Compound; System; Method; Remark; Total Bader charge of the molecule [e]; Fraction of the free-molecule spin retained on the molecule; Separation of the bonded atoms in the molecule [angstrom]; Largest single-atom displacement of the glass network [angstrom]; Strain energy E_strain of the host glass [eV]
amorphous phase of MgSiO₃; one triplet O2 molecule, at one cell's lowest site, centred 2.44 Å from the nearest atom of the undisturbed glass, closest contact O to Mg 2.62 Å, at rest; r2SCAN+rVV10; "a learned potential made the glass; bonds of the glass change; the search can miss sites where the gas takes an electron or reacts"; -0.09; 0.97; 1.226; 0.43; 0.11